Calculated properties

Ag at the Σ9 symmetric tilt GB in bcc Mo with boundary plane (114) and tilt axis [1-10] (substituting for Mo, 2.37 solute atoms per nm²) was studied in r2SCAN + Landauer transport (remark: this method missed its lab check on pure metals' clean boundaries; may not be converged), where its RA_doped − RA_clean equals 0.046 fΩ m², its RA product equals 0.937 fΩ m², its electron reflection coefficient R (mean) equals 53.5 % and its area-normalized Landauer conductance equals 0.5709 ×10¹⁵ S/m².
F at the Σ9 (221)[1-10] symmetric tilt grain boundary in fcc Cu (substituting for Cu, 1.3 solute atoms per nm²) was studied in r2SCAN + Landauer transport (remark: this method missed its lab check on pure metals' clean boundaries), where its RA_doped − RA_clean equals 0.134 fΩ m², its RA product equals 0.382 fΩ m², its electron reflection coefficient R (mean) equals 30.4 % and its area-normalized Landauer conductance equals 0.7939 ×10¹⁵ S/m².